DFT results

Within r²SCAN+rVV10, FeScGeSe5 [P21/m] is found to have a ρ of 4.83 g/cm^3, an energy relative to competing phases of 53 meV per atom and an energy of cohesion of 4.13 eV atom⁻¹.
Within r²SCAN+rVV10, NiMnTiHfSi$_{2}$ [P2$_{1}$/m] is found to have a ρ of 7.75 g/cm^3, an energy relative to competing phases of 12 meV per atom, an energy of cohesion of 5.73 eV atom⁻¹ and a D(E$_{F}$) of 0.39 per eV per atom.
TiCuS$_{2}$ [P$\bar{3}$] was studied in r²SCAN+rVV10, where its ρ equals 4.40 g/cm^3, its energy relative to competing phases equals 67 meV per atom, its energy of cohesion equals 4.94 eV atom⁻¹ and its D(E$_{F}$) equals 0.36 per eV per atom.
Within r²SCAN+rVV10, Co$_{2}$NbAs$_{3}$ [Pmn2$_{1}$] is found to have a ρ of 8.26 g/cm^3, an energy relative to competing phases of 17 meV per atom, an energy of cohesion of 4.73 eV atom⁻¹ and a D(E$_{F}$) of 0.31 per eV per atom.
Within DFT (r2SCAN), GaOs$_{2}$Mn$_{5}$ [P$\bar{4}$m2] is found to have a ρ of 10.91 g/cm^3, an energy relative to competing phases of -6 meV per atom, an energy of cohesion of 4.54 eV atom⁻¹ and a D(E$_{F}$) of 0.44 per eV per atom.
In$_{2}$PtTe$_{5}$ [P$\bar{3}$m1] was studied in r²SCAN+rVV10, where its ρ equals 7.80 g/cm^3, its energy relative to competing phases equals 40 meV per atom, its energy of cohesion equals 3.37 eV atom⁻¹ and its D(E$_{F}$) equals 0.22 per eV per atom.
Zn3HfO5 [Pnma] was studied in DFT (r2SCAN), where its ρ equals 7.17 g/cm^3 and its energy of cohesion equals 5.09 eV atom⁻¹.
Within DFT (r2SCAN), WTiO$_{4}$ [P2/c] is found to have a ρ of 7.72 g/cm^3, an energy relative to competing phases of 85 meV per atom, an energy of cohesion of 6.63 eV atom⁻¹ and a D(E$_{F}$) of 0.11 per eV per atom.